We ran PBEsol on HfTi5CuTe2 (space group Amm2) and found that its ΔH_f is -0.4 eV/atom.

When the (001) surface plane of Ga2 Ir1 Zr1 (space group Cmcm) (t_film = 12.8 Å) is calculated with PBEsol, the E_surf is 1.8 J/m2.